First-principles data

r2SCAN predicts that Ba2LaVO6 (barium lanthanum vanadium oxide) (Cmc21) has a net moment of 0.00 μB/atom.
r²SCAN+rVV10 gives rhombohedral NiSe (remark: the magnetic order is undecided) a net moment of 0.00 μB/atom.
r2SCAN predicts that BaIn2 intermetallic (P6/mmm) has a net moment of 0.00 μB/atom.
r2SCAN gives Mg3NiAl3Si2 (P-62m) a net moment of 0.00 μB/atom.
PBEsol predicts that ScRhPdPb intermetallic (I-4m2) has a net moment of 0.00 μB/atom.
r2SCAN gives BaCdSbAs (Imm2) a net moment of 0.00 μB/atom.
rev-vdW-DF2 predicts that GaTeCl (Pnnm) has a net moment of 0.00 μB/atom.
optB86b-vdW predicts that HgC2N3 (P-1) has a net moment of 0.00 μB/atom.
r2SCAN predicts that V4HO3 (Pm-3m) has a net moment of 0.00 μB/atom.
r2SCAN predicts that TiLi3SbO6 (C2) has a net moment of 0.00 μB/atom.
r2SCAN gives NbS2Cl2 (C2/m) a net moment of 0.00 μB/atom.
r2SCAN gives KMoO2N (P4mm) a net moment of 0.00 μB/atom.
r²SCAN+rVV10 gives TiSe3 (titanium selenide) (Pmmn) a net moment of 0.00 μB/atom.
r²SCAN+D4 gives Li5I2Br3 (C2/m) a net moment of 0.00 μB/atom.
r2SCAN gives Pt3Hg2Pb (P6/mmm) a net moment of 0.00 μB/atom.
HSE06 predicts that TlBiO2 (P4mm) has a net moment of 0.00 μB/atom.
r2SCAN predicts that K2Au intermetallic (Fm-3m) has a net moment of 0.23 μB/atom.
r²SCAN+rVV10 gives RbIr2Sb2 (rubidium iridium antimonide) (I4/mmm) a net moment of 0.00 μB/atom.
HSE06 gives GaMgLiTeO6 (R3) a net moment of 0.00 μB/atom.
r²SCAN+rVV10 gives Li2PbBi intermetallic (Fm-3m) a net moment of 0.00 μB/atom.
r2SCAN gives CsY3Zn4Se2 (cesium yttrium zinc selenide) (R-3m) a net moment of 0.00 μB/atom.
r²SCAN+rVV10 predicts that BaPdTe2 (barium palladium telluride) (Cmcm) has a net moment of 0.00 μB/atom.
r²SCAN+rVV10 gives InSeCl (Pmn21) a net moment of 0.00 μB/atom.
PBE gives Li3CoAl2 intermetallic (P-3m1) a net moment of 0.00 μB/atom.
PBE gives NaHg intermetallic (Fd-3m) a net moment of 0.00 μB/atom.
PBEsol gives MgPd3In intermetallic (I4mm) a net moment of 0.00 μB/atom.
r²SCAN+rVV10 predicts that NbTlOF4 (C2) has a net moment of 0.00 μB/atom.
HSE06+D3 predicts that Ag3PS4 (I-42m) has a net moment of 0.00 μB/atom.
r2SCAN predicts that LiBeBO3 (Cc) has a net moment of 0.00 μB/atom.
r²SCAN+rVV10 gives SrCaTi2O6 (strontium calcium titanium oxide) (Pmc21) a net moment of 0.00 μB/atom.
r2SCAN predicts that La3Zn intermetallic (Cmcm) has a net moment of 0.00 μB/atom.
r²SCAN+rVV10 gives YbIn2Te4 (ytterbium indium telluride) (Cccm) a net moment of 0.00 μB/atom.